First-principles data

Al2O3: α-Al2O3 with 1 C, 1 N and 1 H added, and 1 Al removed, in charge state −1, structure 9b4c2d by PBEsol → energy relative to the starting structure -0.60 eV
beta-NaFeO2-type LiInSe2 by r2SCAN → V/N 26.4 Å³ per atom
YAuS2 (yttrium gold sulfide) in P6_3/mmc, #194 by r²SCAN+rVV10 → ΔH_f -1.46 eV atom⁻¹
Cs2Mg2(SO4)3 in P2_13, #198 by HSE06 → calculated band gap 7.95 eV
CsPt4Ge4 (cesium platinum germanide) in I4/m, #87 by PBE → V/N 21.2 Å³ per atom
Mo2N3 in C2/m by r2SCAN → crystal density 7.79 g/cm³, cohesive energy (E_coh) 5.63 eV atom⁻¹, density of states at the Fermi level 0.04 per eV per atom
Rb2Cd2O3 (rubidium cadmium oxide) in P2_1/c, #14, (10-1) surface by r²SCAN+rVV10 → ionization potential 3.97 eV
Li8HgCd3Cl16 (lithium mercury cadmium chloride) in Pm, #6, (001) surface by r²SCAN+rVV10 → surface energy σ 0.33 J/m^2